Crystal & Case & Theory & Remark & Core-level C 1s binding-energy shift (relative to C bonded to H, 2 C and La in gaseous LaCp3) [eV] \\
\hline
α-cristobalite SiO₂(101) surface with 4.9 single silanol groups per nm² & C atom (bonded to H, 2 C and La; one of 15 alike) of intact adsorbed LaCp3, θ = 0.61 nm⁻² & PBEsol ΔSCF on r²SCAN+rVV10 geometries & not checked against measurements; less sure, as electrons probably drifted into a level that the hole pulls down & -0.52 \\